According to RPBE, bcc Ta (110) (13.9 Å film) has a density of electronic states g(E) within roughly 0.2 eV on either side of the Fermi level of 1.226 states/eV per atom.
At the PET-MAD-S 1.6+D3(BJ) (machine-learned potential) level, Ta3NbP4 (No. 5) shows an E_form of -1.08 eV atom⁻¹.
At the GGA-PBEsol level, MnP-type IrSi (100) (11.1 Å film) shows a density of electronic states g(E) within roughly 0.2 eV on either side of the Fermi level of 0.626 states/eV per atom.
According to HSEsol, SnSiO4 (No. 5) has a calculated energy gap of 4.35 eV.